[r2SCAN] UBC in Cmcm: density of electronic states g(E) within roughly 0.4 eV on either side of the Fermi level = 1.136 states/eV per atom
[PBEsol] Co2Zr3Si4 in C2/m: density of electronic states g(E) within roughly 0.4 eV on either side of the Fermi level = 0.606 states/eV per atom
[vdW-DF-cx] Mn5NiS8 in I-4m2, Zn substituting for Mn (4-fold site), 1 in 10: density of electronic states g(E) within roughly 0.4 eV on either side of the Fermi level = 0.528 states/eV per atom, total spin magnetic moment of the cell = 15 μ_B, largest local magnetic moment (spin contribution) = 3.280 μ_B
[MS-B86bl] Hf2ZrSe2Te4 in P3m1, arsenic dopant on a selenium site (next to 3 Zr), site fraction 1/8: density of electronic states g(E) within roughly 0.4 eV on either side of the Fermi level = 0.212 states/eV per atom
[PBEsol] YIrPtSi2 in P4/nmm, neutral Pt-on-Ir antisite, 40-atom cell: density of electronic states g(E) within roughly 0.4 eV on either side of the Fermi level = 0.341 states/eV per atom
[vdW-DF] Mn3Co2Pt3Ni4 in P4mm: density of electronic states g(E) within roughly 0.4 eV on either side of the Fermi level = 1.221 states/eV per atom, spin polarization near the Fermi level = -10.23 %, largest local magnetic moment (spin contribution) = 3.448 μ_B
[LDA] Zr6AlGaN2 in Amm2: density of electronic states g(E) within roughly 0.4 eV on either side of the Fermi level = 0.624 states/eV per atom
[HSE06] Ti3Ni2Au3 in P-62m, scandium dopant on a titanium site, site fraction 1/9 (remark: doubtful: the average over energy may be far from the value at the Fermi level itself, and can even change the other way): density of electronic states g(E) within roughly 0.4 eV on either side of the Fermi level = 0.499 states/eV per atom
[HSE06] CoSi4 in I4/mmm: density of electronic states g(E) within roughly 0.4 eV on either side of the Fermi level = 0.187 states/eV per atom
[LDA] CrWCN in P3m1, P substituting for N, 1 in 9: density of electronic states g(E) within roughly 0.4 eV on either side of the Fermi level = 0.506 states/eV per atom
[GAM] Sc8CuC4 in P-1, hafnium dopant on a scandium site (site 1 of 2), site fraction 1/16: density of electronic states g(E) within roughly 0.4 eV on either side of the Fermi level = 0.834 states/eV per atom
[optB88-vdW] Y10Ga3As3 in P-62m: density of electronic states g(E) within roughly 0.4 eV on either side of the Fermi level = 0.762 states/eV per atom